Simulation summary

[r2SCAN] non-crystalline Ga-Zn oxide of metal composition Ga:Zn = 5:1, O atom (bonded to 4 Ga at 1.83 to 2.34 Å), melt-quench model no. 8, without defects (remark: such values missed their lab check; a learned potential made the glass): ¹⁷O NMR quadrupolar coupling parameter C_Q = -3.70 MHz, quadrupolar asymmetry parameter ηQ = 0.58
[HSE06 on r²SCAN geometries] amorphous In-Ga-Zn-O (In:Ga:Zn = 5:1:6), O atom (bonded to 3 In and 1 Zn; 3.67 Å from the defect) at interstitial H (charge -1; as a hydroxyl; nearest metals Zn at 2.6 Å, In at 2.7 Å, Ga at 2.8 Å, Zn at 2.8 Å and In at 2.8 Å) (remark: such values missed their lab check; a learned potential made the glass; it may ionize in a larger cell; metals trap two of the electrons, and in HSE06 such forms are almost never as stable as charge +1): ¹⁷O NMR quadrupolar coupling parameter C_Q = 2.87 MHz
[HSE06 on r²SCAN geometries] non-crystalline In-Ga oxide of metal composition In:Ga = 1:2, O atom (bonded to 3 Ga; 2.69 Å from the defect) at an O vacancy holding two H (charge +2; as one H on metal and a hydroxyl; the missing O was bonded to 2 Ga; nearest metals Ga at 1.8 Å, Ga at 2.0 Å, Ga at 2.7 Å, In at 3.3 Å and In at 3.5 Å) (remark: such values missed their lab check; a learned potential made the glass): ¹⁷O NMR quadrupolar coupling parameter C_Q = 5.98 MHz
[r2SCAN] non-crystalline In-Zn oxide of metal composition In:Zn = 1:1, O atom (bonded to 3 In and 1 Zn; 2.63 Å from the defect) at interstitial H (charge -1; as a hydroxyl; nearest metals In at 2.5 Å, In at 2.5 Å, In at 2.7 Å, Zn at 2.8 Å and In at 2.9 Å) (remark: such values missed their lab check; a learned potential made the glass; it may ionize in a larger cell; metals trap two of the electrons, and in HSE06 such forms are almost never as stable as charge +1): ¹⁷O NMR quadrupolar coupling parameter C_Q = 2.12 MHz, quadrupolar asymmetry parameter ηQ = 0.39
[r2SCAN] amorphous InGaZnO4 with a low mass density of 5.24 g cm⁻³, O atom (bonded to 1 In, 1 Ga and 1 Zn; 3.07 Å from the defect) at an O vacancy with one H 2.6 Å away (charge -1; as H on metal; the missing O was bonded to 2 In and 2 Zn; the metals nearest to the vacant site are In at 1.6 Å, In at 2.0 Å, Zn at 2.2 Å, Zn at 2.3 Å and Ga at 3.4 Å) (remark: such values missed their lab check; a learned potential made the glass; metals trap two of the electrons, and in HSE06 such forms are almost never as stable as charge +1): ¹⁷O NMR quadrupolar coupling parameter C_Q = -4.64 MHz, quadrupolar asymmetry parameter ηQ = 0.70
[HSE06 on r²SCAN geometries] amorphous In-Zn oxide (In:Zn = 5:1), O atom (bonded to 3 In and 1 Zn; 2.81 Å from the defect) (the lower in coupling of 2 such) at an O vacancy with one H 4.1 Å away (charge +1; as H on metal; the missing O was bonded to 4 In; the metals nearest to the vacant site are In at 2.2 Å, In at 2.3 Å, In at 2.5 Å, In at 2.7 Å and Zn at 2.9 Å) (remark: such values missed their lab check; a learned potential made the glass; the sign means little, as η is near 1): ¹⁷O NMR quadrupolar coupling parameter C_Q = 2.53 MHz
[r2SCAN] non-crystalline In-Ga oxide of metal composition In:Ga = 3:1, O atom (bonded to 3 In and 1 Ga; 3.18 Å from the defect) at an O vacancy (charge +2; the missing O was bonded to 3 In; nearest metals In at 2.4 Å, In at 2.6 Å, In at 2.8 Å, In at 2.8 Å and Ga at 2.9 Å) (remark: such values missed their lab check; a learned potential made the glass): ¹⁷O NMR quadrupolar coupling parameter C_Q = 3.86 MHz, quadrupolar asymmetry parameter ηQ = 0.06
[r2SCAN] amorphous In-Ga-Zn-O (In:Ga:Zn = 2:1:3), O atom (bonded to 2 In, 1 Ga and 1 Zn; 2.72 Å from the defect) at an O vacancy holding one H (charge -1; as H on metal; the missing O was bonded to 2 In and 2 Zn; nearest metals In at 2.2 Å, In at 2.3 Å, Zn at 2.4 Å, Ga at 2.9 Å and Zn at 3.0 Å) (remark: such values missed their lab check; a learned potential made the glass; it may ionize in a larger cell; metals trap two of the electrons, and in HSE06 such forms are almost never as stable as charge +1): ¹⁷O NMR quadrupolar coupling parameter C_Q = -2.82 MHz, quadrupolar asymmetry parameter ηQ = 0.17
[LAK on r²SCAN geometries] amorphous Ga-Zn oxide (Ga:Zn = 1:2), O atom (bonded to 1 Ga and 3 Zn; 2.88 Å from the defect) at interstitial H (charge -1; as a hydroxyl; nearest metals Ga at 2.3 Å, Zn at 2.4 Å, Zn at 2.6 Å, Zn at 2.7 Å and Zn at 3.0 Å) (remark: such values missed their lab check; a learned potential made the glass; metals trap two of the electrons, and in HSE06 such forms are almost never as stable as charge +1; includes a lasting rearrangement of the glass): ¹⁷O NMR quadrupolar coupling parameter C_Q = -2.81 MHz
[r2SCAN] amorphous In-Ga-Zn oxide (In:Ga:Zn = 1:1:4), O atom (bonded to 2 Ga and 2 Zn; 3.69 Å from the defect) at an O vacancy (charge 0; the missing O was bonded to 4 Zn; nearest metals Zn at 1.6 Å, Zn at 1.7 Å, Zn at 1.8 Å, Zn at 1.8 Å and Ga at 3.5 Å) (remark: such values missed their lab check; a learned potential made the glass): ¹⁷O NMR quadrupolar coupling parameter C_Q = 1.76 MHz, quadrupolar asymmetry parameter ηQ = 0.55
[HSE06 on r²SCAN geometries] amorphous In-Ga-Zn-O (In:Ga:Zn = 2:3:1), O atom (bonded to 2 Ga and 1 Zn at 1.84 to 1.95 Å), melt-quench model no. 3, without defects (remark: such values missed their lab check; a learned potential made the glass): ¹⁷O NMR quadrupolar coupling parameter C_Q = 5.06 MHz
[HSE06 on r²SCAN geometries] amorphous In-Ga-Zn-O (In:Ga:Zn = 3:1:1), O atom (bonded to 4 In at 2.10 to 2.46 Å), melt-quench model no. 6, without defects (remark: such values missed their lab check; a learned potential made the glass): ¹⁷O NMR quadrupolar coupling parameter C_Q = 2.87 MHz
[r2SCAN] amorphous In2O3, O atom (bonded to 3 In; 3.33 Å from the defect) at interstitial H (charge -1; as H on metal; nearest metals In at 1.9 Å, In at 2.8 Å, In at 2.8 Å, In at 3.1 Å and In at 3.5 Å) (remark: such values missed their lab check; a learned potential made the glass; usually not the lowest form at this charge): ¹⁷O NMR quadrupolar coupling parameter C_Q = 4.25 MHz, quadrupolar asymmetry parameter ηQ = 0.69
[HSE06 on r²SCAN geometries] amorphous In-Ga-Zn-O (In:Ga:Zn = 10:1:1), O atom (bonded to 2 In and 1 Zn; to 3 In and 1 Zn without the defect; 3.06 Å from the defect) at an O vacancy with one H 2.5 Å away (charge -1; as H on metal; the missing O was bonded to 3 In and 1 Ga; the metals nearest to the vacant site are Ga at 1.6 Å, In at 2.1 Å, In at 2.2 Å, In at 2.4 Å and In at 3.6 Å) (remark: such values missed their lab check; a learned potential made the glass; the structure isn't a minimum in HSE06; metals trap two of the electrons, and in HSE06 such forms are almost never as stable as charge +1): ¹⁷O NMR quadrupolar coupling parameter C_Q = 1.53 MHz
[LAK on r²SCAN geometries] amorphous In-Ga-Zn-O (In:Ga:Zn = 3:2:1), O atom (bonded to 1 In, 1 Ga and 1 Zn; 3.44 Å from the defect) at an O vacancy holding one H (charge -1; as H on metal; the missing O was bonded to 2 In, 1 Ga and 1 Zn; nearest metals Ga at 2.1 Å, In at 2.1 Å, Zn at 2.5 Å, In at 2.5 Å and In at 3.6 Å) (remark: such values missed their lab check; a learned potential made the glass; metals trap two of the electrons, and in HSE06 such forms are almost never as stable as charge +1; includes a lasting rearrangement of the glass): ¹⁷O NMR quadrupolar coupling parameter C_Q = 4.90 MHz
[r2SCAN] amorphous In-Ga-Zn oxide (In:Ga:Zn = 1:4:1), O atom (neighbours Ga at 1.81 Å (which has 4 O), Zn at 1.92 Å (4 O), Zn at 1.97 Å (4 O); 2.63 Å from the defect) at an O vacancy (charge +2; the missing O was bonded to 2 Ga and 2 Zn; nearest metals Ga at 2.0 Å, Zn at 2.4 Å, Ga at 2.8 Å, Zn at 2.9 Å and Zn at 3.3 Å) (remark: such values missed their lab check; a learned potential made the glass; the sign means little, as η is near 1): ¹⁷O NMR quadrupolar coupling parameter C_Q = -2.97 MHz, quadrupolar asymmetry parameter ηQ = 0.87
[HSE06 on r²SCAN geometries] amorphous In-Ga oxide (In:Ga = 2:1), O atom (neighbours In at 2.08 Å (which has 5 O), In at 2.12 Å (5 O), In at 2.18 Å (5 O), In at 2.61 Å (6 O); 2.58 Å from the defect) at interstitial H (charge -1; as H on metal; nearest metals In at 1.9 Å, In at 1.9 Å, Ga at 2.3 Å, In at 3.2 Å and Ga at 3.3 Å) (remark: such values missed their lab check; a learned potential made the glass; usually not the lowest form at this charge): ¹⁷O NMR quadrupolar coupling parameter C_Q = 3.87 MHz, quadrupolar asymmetry parameter ηQ = 0.65
[LAK on r²SCAN geometries] non-crystalline Ga-Zn oxide of metal composition Ga:Zn = 2:1, O atom (bonded to 2 Ga and 1 Zn; 2.79 Å from the defect) at interstitial H (charge -1; as a hydroxyl; nearest metals Ga at 2.5 Å, Zn at 2.5 Å, Zn at 2.5 Å, Ga at 3.0 Å and Ga at 3.0 Å) (remark: such values missed their lab check; a learned potential made the glass; metals trap two of the electrons; includes a lasting rearrangement of the glass): ¹⁷O NMR quadrupolar coupling parameter C_Q = 5.05 MHz
[HSE06 on r²SCAN geometries] amorphous In-Ga oxide (In:Ga = 1:5), O atom (bonded to 1 In and 2 Ga; 3.83 Å from the defect) at an O vacancy holding one H (charge +1; as H on metal; the missing O was bonded to 3 Ga; nearest metals Ga at 1.8 Å, Ga at 2.0 Å, Ga at 2.1 Å, Ga at 3.1 Å and Ga at 3.6 Å) (remark: such values missed their lab check; a learned potential made the glass): ¹⁷O NMR quadrupolar coupling parameter C_Q = 4.95 MHz
[HSE06 on r²SCAN geometries] amorphous In-Ga-Zn-O (In:Ga:Zn = 2:1:2), O atom (bonded to 1 In, 1 Ga and 1 Zn; 3.12 Å from the defect) at interstitial H (charge -1; as a hydroxyl; nearest metals Zn at 2.5 Å, In at 2.8 Å, In at 3.0 Å, In at 3.1 Å and Zn at 3.2 Å) (remark: such values missed their lab check; a learned potential made the glass; metals trap two of the electrons, and in HSE06 such forms are almost never as stable as charge +1): ¹⁷O NMR quadrupolar coupling parameter C_Q = 4.78 MHz
[HSE06 on r²SCAN geometries] amorphous In-Ga-Zn-O (In:Ga:Zn = 1:2:1), O atom (bonded to 1 In, 1 Ga and 1 Zn; 3.25 Å from the defect) at interstitial H (charge -1; as a hydroxyl; nearest metals Ga at 2.3 Å, Ga at 2.4 Å, In at 2.5 Å, Ga at 2.6 Å and In at 2.9 Å) (remark: such values missed their lab check; a learned potential made the glass; metals trap two of the electrons, and in HSE06 such forms are almost never as stable as charge +1; includes a lasting rearrangement of the glass; the sign means little, as η is near 1): ¹⁷O NMR quadrupolar coupling parameter C_Q = -4.76 MHz
[LAK on r²SCAN geometries] amorphous In-Ga-Zn-O (In:Ga:Zn = 1:3:2), O atom (bonded to 1 In, 1 Ga and 2 Zn; 2.79 Å from the defect) at an O vacancy holding one H (charge -1; as H on metal; the missing O was bonded to 2 Ga and 1 Zn; nearest metals Ga at 1.6 Å, Zn at 1.7 Å, Ga at 1.9 Å, Ga at 2.9 Å and Zn at 3.4 Å) (remark: such values missed their lab check; a learned potential made the glass; it may ionize in a larger cell; metals trap two of the electrons, and in HSE06 such forms are almost never as stable as charge +1; the sign means little, as η is near 1): ¹⁷O NMR quadrupolar coupling parameter C_Q = 1.86 MHz
[HSE06 on r²SCAN geometries] amorphous In-Zn oxide (In:Zn = 2:1), O atom (bonded to 2 In and 2 Zn; 3.11 Å from the defect) at an O vacancy holding two H (charge +2; as one H on metal and a hydroxyl; the missing O was bonded to 1 In and 2 Zn; nearest metals Zn at 1.7 Å, In at 2.1 Å, Zn at 2.5 Å, In at 3.4 Å and In at 3.5 Å) (remark: such values missed their lab check; a learned potential made the glass; the sign means little, as η is near 1): ¹⁷O NMR quadrupolar coupling parameter C_Q = 2.01 MHz
[HSE06 on r²SCAN geometries] non-crystalline In-Zn oxide of metal composition In:Zn = 1:2, O atom (bonded to 2 In and 2 Zn; to 1 In and 2 Zn without the defect; 2.81 Å from the defect) at an O vacancy (charge +2; the missing O was bonded to 1 In and 3 Zn; nearest metals Zn at 2.3 Å, In at 2.4 Å, Zn at 2.8 Å, Zn at 2.9 Å and Zn at 3.0 Å) (remark: such values missed their lab check; a learned potential made the glass): ¹⁷O NMR quadrupolar coupling parameter C_Q = -1.76 MHz